First-principles data

gas-phase dissociative ionization e⁻ + Ir(OMe)3 → Ir(OMe)2⁺ + OCH3 + 2 e⁻
functional: PBE0-D3(BJ)//ωB97X-D3(BJ)
remark: not checked against measurements
thermochemical threshold energy at 0 K: 10.05 eV

dissociative ionization of gas-phase BCl2 by electron impact to give BCl⁺ + Cl + 2e⁻
functional: r2SCAN-D4//ωB97X-D3(BJ)
remark: not checked against measurements
thermochemical threshold energy at 0 K: 13.45 eV

gas-phase ion-pair formation e⁻ + Sn(tBu)(NMe2)3 → Sn(tBu)(NMe2)2⁺ + NMe2⁻ + e⁻
functional: B2GP-PLYP-D3(BJ)//ωB97X-D3(BJ)
remark: not checked against measurements
thermochemical threshold energy at 0 K: 7.88 eV

dissociative electron capture by SiCl(OH)2 in the gas phase giving SiCl(OH) + OH⁻
functional: PBE0-D3(BJ)//ωB97X-D3(BJ)
remark: not checked against measurements
thermochemical threshold energy at 0 K: 1.89 eV

gas-phase dissociative electron attachment e⁻ + Ti(tBu)Cl3 → Ti(tBu)Cl2 + Cl⁻
functional: ωB97M-V//ωB97X-D3(BJ)
remark: not checked against measurements
thermochemical threshold energy at 0 K: 0.56 eV

gas-phase dissociative ionization e⁻ + ZnMe(NCO) → Zn(NCO) + CH3⁺ + 2 e⁻
functional: ωB97M-V//ωB97X-D3(BJ)
remark: not checked against measurements
thermochemical threshold energy at 0 K: 13.10 eV

dissociative attachment (e + OsO → Os⁻ + O, gas phase)
functional: r2SCAN-D4//ωB97X-D3(BJ)
remark: not checked against measurements; a ground state's spin is unsure; lacks the spin-orbit correction
thermochemical threshold energy at 0 K: 4.47 eV

the gas-phase dissociative ionization e⁻ + ZnHEt → ZnH + C2H5⁺ + 2 e⁻
functional: r2SCAN-D4//ωB97X-D3(BJ)
remark: not checked against measurements
thermochemical threshold energy at 0 K: 10.90 eV

gas-phase dissociative ionization e⁻ + AsH2(OSiMe3) → AsH2⁺ + OSiMe3 + 2 e⁻
functional: PBE0-D3(BJ)//ωB97X-D3(BJ)
remark: not checked against measurements
thermochemical threshold energy at 0 K: 12.79 eV

gas-phase dissociative electron attachment e⁻ + GeCl2(NMe3) → GeCl(NMe3)⁻ (as loosely held pieces) + Cl
functional: ωB97M-V//ωB97X-D3(BJ)
remark: not checked against measurements
thermochemical threshold energy at 0 K: 3.78 eV

the gas-phase dissociative electron attachment e⁻ + MoBr(CO)4 → Mo(CO)4 + Br⁻
functional: PBE0-D3(BJ)//ωB97X-D3(BJ)
remark: not checked against measurements
thermochemical threshold energy at 0 K: -0.72 eV

fragmentation of a free Pd(CO) molecule into CO⁺ + Pd⁻ by inelastic electron scattering
functional: r2SCAN-D4//ωB97X-D3(BJ)
remark: not checked against measurements
thermochemical threshold energy at 0 K: 15.47 eV

electron-impact fragmentation of VCl3(NCO) gas into the cation VCl2(NCO)⁺ and the atomic anion Cl⁻
functional: B2GP-PLYP-D3(BJ)//ωB97X-D3(BJ)
remark: not checked against measurements
thermochemical threshold energy at 0 K: 8.46 eV

gas-phase dissociative electron attachment e⁻ + TeCl(OiPr) → TeCl + OiPr⁻
functional: CCSD(T)//ωB97X-D3(BJ)
remark: not checked against measurements
thermochemical threshold energy at 0 K: 0.59 eV

gas-phase dissociative electron attachment e⁻ + InMe2(NEtMe) → InMe2 + NEtMe⁻
functional: r2SCAN-D4//ωB97X-D3(BJ)
remark: not checked against measurements
thermochemical threshold energy at 0 K: 1.90 eV

gas-phase dissociative ionization e⁻ + GeMe3(CF3) → GeMe3⁺ + CF3 + 2 e⁻
functional: B2GP-PLYP-D3(BJ)//ωB97X-D3(BJ)
remark: not checked against measurements
thermochemical threshold energy at 0 K: 9.77 eV